Q: What does PBE0-D3(BJ) give for gaseous NbCl4(NiPr2)?
A: The shortest Nb-Cl bond length (center to ligand) is 2.280 Å, the max. Nb-Cl bond length (central atom to ligand) is 2.361 Å, the coordination bond length Nb-N, central atom to ligand is 1.886 Å, the intrinsic atomic orbital charge on the central Nb is 1.32 e and the net atomic charge of the central niobium atom by Bader partitioning is 2.43 e.

Task: estimate the PBE0-D3(BJ) result for gaseous NbCl5(NMe3).
Answer: shortest Nb-Cl bond length (center to ligand) 2.264 Å, max. Nb-Cl bond length (central atom to ligand) 2.322 Å, coordination bond length Nb-N, central atom to ligand 2.528 Å, intrinsic atomic orbital charge on the central Nb 1.31 e and net atomic charge of the central niobium atom by Bader partitioning 2.49 e